Ti2SiMoC4 [P3m1] / r²SCAN / average DOS within approximately ±0.4 eV of the Fermi level: 0.371 states/eV per atom
FeSi5 [I4/mcm] / HSE12 / average DOS within approximately ±0.4 eV of the Fermi level: 0.295 states/eV per atom
orthorhombic Li5MnPt6 [Immm, no. 71], FM ordering / AM05 / average DOS within approximately ±0.4 eV of the Fermi level: 0.477 states/eV per atom / spin polarization near the Fermi level: 22.46 % / maximum site-projected spin moment: 3.482 μ_B
trigonal Sn4S5Se2Te [P3m1, no. 156], -2.25% strain along [11-20], no Poisson relaxation / LDA / average DOS within approximately ±0.4 eV of the Fermi level: 0.162 states/eV per atom
Ti2NbNi3Cu3Al3 [Imm2], at 20 GPa / r2SCAN+rVV10 / average DOS within approximately ±0.4 eV of the Fermi level: 0.311 states/eV per atom
tetragonal Sc2RuAu [P42/mmc, no. 131] / r²SCAN / average DOS within approximately ±0.4 eV of the Fermi level: 0.457 states/eV per atom
orthorhombic Ti2FeIr2PdZnGa [I212121, no. 24], +2.4% strain along [100], no Poisson relaxation / vdW-DF2 / average DOS within approximately ±0.4 eV of the Fermi level: 0.398 states/eV per atom / spin polarization near the Fermi level: 13.46 % / maximum site-projected spin moment: 0.408 μ_B
tetragonal Ta8SeS3 [I4mm, no. 107], pressurized to 12 GPa / r2SCAN+rVV10 / average DOS within approximately ±0.4 eV of the Fermi level: 0.437 states/eV per atom